Formula, Symmetry, System, experiment, Functional, Remark, Result
abstraction reaction In(CH3)3 + H → In(CH2)(CH3)2 + H2 in the gas phase, -, -, -, ωB97X-D3(BJ), -, In Hirshfeld charge (first product) 0.58 e; d(H–H) of the new bond in the second product 0.76 angstrom; second-product Mayer bond order for the new H-H bond 1.00
monoclinic HfO2, -, "osmium on the hafnium site, N↑ − N↓ equivalent to 0 μB at q = -2 and 1 μB at q = -3", -, r²SCAN, "a lower electronic state was found; one charge is never the lowest (negative U); one vibration describes it poorly; the carrier changes its orbital on the way; from an extrapolated curve; such barriers missed their lab check, and real ones can be far lower", electron capture barrier from Marcus theory (initial charge state -2) 0.37 eV
gaseous Hf(SiH3)(OMe)2, -, name: dimethoxo(silyl)hafnium, -, ωB97M-V//ωB97X-D3(BJ), not checked against measurements, AEA 0.56 eV
oxygen interstitial (O_i) in amorphous In-Zn oxide with In:Zn = 5:1, -, "site that at defect charge 0 hosts a peroxo group, with three O–In bonds of 2.19, 2.20 and 2.64 Å from one O and two of 2.13 and 2.29 Å from the other", -, r²SCAN, "a learned potential made the glass; not checked against measurements, and a related check on crystals missed; the RPA puts such levels lower in energy; one site in one model; includes a lasting rearrangement of the glass", charge-state transition level (0/2−) under the CBM 0.06 eV
isolated neutral Si–Ga atom pair, -, "head-on impact, CM-frame energies, lowest electronic state obtained", -, scalar-relativistic r2SCAN, not checked against measurements, r_min at 1 eV 1.742 angstrom; r_min at 3 eV 1.634 angstrom; r_min at 10 eV 1.431 angstrom; r_min at 30 eV 1.182 angstrom; r_min at 100 eV 0.902 angstrom; r_min at 300 eV 0.690 angstrom
gas-phase EI fragmentation pathway FeI(CO) + e⁻ → [FeI]⁺ + CO + 2e⁻, -, -, -, CCSD(T)//ωB97X-D3(BJ), not checked against measurements, "Eth (thermochemical, 0 K) 9.38 eV"
gas-phase dissociative electron attachment e⁻ + SnMe3(OH) → SnMe2(OH)⁻ + CH3, -, -, -, ωB97M-V//ωB97X-D3(BJ), not checked against measurements, "Eth (thermochemical, 0 K) 1.06 eV"
the gas-phase dissociative electron attachment e⁻ + V(SH)3 → V(SH)2⁻ + SH, -, -, -, ωB97M-V//ωB97X-D3(BJ), not checked against measurements, "Eth (thermochemical, 0 K) 1.13 eV"
"thermal ALD of CuAl2 on Al-terminated θ-CuAl2(001) from Cu(hfac)(vtms), then Al(CH3CH(CH2)CH3)3", -, "doses: 10 Pa for 2 s then 100 Pa for 10 s, with 5 s purges, hfac: hexafluoroacetylacetonate, vtms: vinyltrimethylsilane, SiC5H12", -, a mean-field microkinetic model on optB88-vdW//rev-vdW-DF2 (worse than guessing on published processes), "this model missed its lab check; the model has no sink for the precursor's carbon, so any that stays limits growth; saturation is unsure, as dense layers rebuild the surface; no growth of CuAl2, with solid C favoured; that may be false, as this functional puts deposition too far uphill; the co-reactant alone keeps depositing its own metal", net Al GPC at 300 °C 0.00 atoms/nm²; net Cu GPC at 300 °C 0.00 atoms/nm²
alpha-Ga2O3, R-3c, "F on O's site, with the pure elements as reservoirs", -, HSE06, not checked against measurements, "formation energy with the Fermi level at midgap -1.35 eV; stable charge state q at midgap EF 1 e; E_f(q = +1, EF = E_VBM) -3.67 eV"
"GaN(0001), with NH2 on three in four of the top Ga atoms and NH3 on the rest", -, "band of the symmetric N-H stretch of weakly hydrogen-bonded NH2 bonded to Ga (6 modes per cell), 1.0 nm² cell", -, r2SCAN+rVV10, the slab has an unscreened polarization field, lowest harmonic normal-mode frequency within the band 3430 cm⁻¹; harmonic wave number of the uppermost mode in the band 3457 cm⁻¹
Co, Fm-3m, "hydrogen hopping between interstitial positions, FM order, highest TS for 3D diffusion, CN(H–Co) = 3", -, RPBE, -, "ħω of H (softer of two modes perpendicular to the path, fixed host) 193 meV; energy ħω of the higher of the two H modes transverse to the diffusion path (frozen lattice) 193 meV"
Ir3Si, I4/mcm, -, "a = 5.222, c = 7.934 Å (SeTl type)", r²SCAN, -, unit cell dimension a 5.245 angstrom; c 7.980 angstrom
a Si dangling bond (backed by three C) with N in place of the Si near the interface of SiO2 on the polar faces of 4H-SiC, -, "0.8 Å into the 4H-SiC from interface 1, the Si face, (0001), of 4H-SiC against SiO2", -, r²SCAN, one site in one model; shallow levels aren't counted, favoured charge state with the Fermi energy at the 4H-SiC VBM 1 e; stable charge state for EF at the 4H-SiC conduction band minimum 0.00 e
InP, -, "phosphorus interstitial, charge state -1", -, r²SCAN, -, ⟨q_Bader⟩ over 2 In atoms at 4.7 Å from the defect centre 0.83 e; ⟨q_Bader⟩ over 2 In atoms at 4.8 Å from the defect centre 0.83 e
reaction Rh(chd)* + O* → Rh(cyclo[CH2CHCHCHCHCH])* + OH* on Rh(211), -, "chd: 1,3-cyclohexadiene", -, rev-vdW-DF2, this method puts whole depositions too far uphill, reaction energy for separately adsorbed reactants and products -0.56 eV
an isolated pair of neutral Be and Kr atoms, -, "lowest electronic state found, relative to the separate atoms", -, scalar-relativistic MP2, not checked against measurements, interatomic potential at 0.1 Å 10008.6 eV; interatomic potential at 0.125 Å 6931.6 eV; interatomic potential at 0.15 Å 5010.5 eV; interatomic potential at 0.2 Å 2873.6 eV; interatomic potential at 0.25 Å 1825.2 eV; interatomic potential at 0.3 Å 1254.2 eV
dissociation of adsorbed CH3C(CH2)(CH3)N into adsorbed CH3C(CH2)CH3 and N on Mo/N-terminated β-Mo2N(001), -, -, -, harmonic transition-state theory on r2SCAN+rVV10//rev-vdW-DF2, the same calculation in rev-vdW-DF2 missed its lab check on barriers, log10 of the forward rate constant in s⁻¹ at 200 °C 4.8; log10 of the forward rate constant in s⁻¹ at 300 °C 6.5; log10 of the forward rate constant in s⁻¹ at 400 °C 7.6; log10 of the reverse reaction rate per site in s⁻¹ at unit coverages and 300 °C 1.0
"AlN(10-10), with one NH2 on each top Al and one H on each top N", -, "band of the antisymmetric N-H stretch of weakly hydrogen-bonded NH2 bonded to Al and Hf (one mode per cell) at the reacting site after the step N-H* + Hf(NEtMe)4 → N-Hf(NEtMe)3* + HNEtMe, 0.9 nm² cell", -, r2SCAN+rVV10, the product may have lower forms, average length of the stretching bonds 1.023 angstrom; H···N hydrogen-bond length 2.24 angstrom
bare (110) face of GaAs, -, "Cl atom (bonded to Mo; one of 2 alike) of intact adsorbed MoO2Cl2, coverage = 0.74/nm2", -, r2SCAN+rVV10, -, internuclear distance of the chlorine-molybdenum bond 2.35 angstrom; height relative to the topmost heavy atom of the surface before adsorption 2.9 angstrom
a free-standing (101) film of 8 cation layers cut from polar orthorhombic (Pca21) ZrO2, -, "polar axis c, 1×2 cell, with 1 × (F⁻ added on the positive face and O replaced by F on the negative face) per 74 Å² cell", -, r2SCAN+rVV10, not checked against measurements, mean bond length of F bound to 1 cation (at the polarization's positive face) 1.92 Å; mean Bader charge of F bound to 1 cation (at the polarization's positive face) -0.71 e; mean d(M–O_2c) at the P⁺ surface 1.99 angstrom; average Bader charge of 2-fold coordinated O on the positive polar surface -1.23 e; mean d(M–O_3c) at the P⁺ surface 2.13 angstrom; average Bader charge of 3-fold coordinated O on the positive polar surface -1.31 e
Cl on O's site in amorphous InGaZnO4 of low density (5.53 g/cm³), -, mean over sites, -, HSE06, "a learned potential made the glass; not checked against measurements; some of its traps are shallow in r2SCAN, and may ionise in a larger cell", charge-state transition level (1+/1−) under the CBM -0.35 eV
amorphous In-Ga mixed oxide with a molar In-to-Ga ratio of 1:1, -, "In atom (neighbours O at 2.10, 2.21, 2.22 and 2.28 Å; H at 1.77 Å; nearest metal Ga at 3.29 Å; 1.77 Å from the defect) at interstitial H (charge -1; as H on metal; nearest metals In at 1.8 Å, Ga at 2.7 Å, In at 2.8 Å, Ga at 2.9 Å and Ga at 3.1 Å)", -, HSE06 on r2SCAN geometries, "such values missed their lab check, which had only other elements; a learned potential made the glass; usually not the lowest form at this charge; the sign means little, as η is near 1", quadrupole coupling constant C_Q of ¹¹⁵In 300 MHz; electric field gradient asymmetry parameter 0.99
gaseous PFCl2⁻, -, "doublet, anion of: dichlorofluorophosphine", -, ωB97X-D3(BJ), -, harmonic wave number ν̃ of vibration 1 of 6 in order of increasing energy 57 cm⁻¹; harmonic wave number ν̃ of vibration 2 of 6 in order of increasing energy 157 cm⁻¹; harmonic wave number ν̃ of vibration 3 of 6 in order of increasing energy 202 cm⁻¹; harmonic wave number ν̃ of vibration 4 of 6 in order of increasing energy 239 cm⁻¹; harmonic wave number ν̃ of vibration 5 of 6 in order of increasing energy 325 cm⁻¹; harmonic wave number ν̃ of vibration 6 of 6 in order of increasing energy 812 cm⁻¹